Computed values

Calculations on Fe2 Ni3 O8 Tc1 in No. 166 with r2SCAN meta-GGA yield a V/N of 10.4 Å^3/atom. With r2SCAN meta-GGA, we obtain for La3Zn in Pm-3m a V/N of 30.3 Å^3/atom.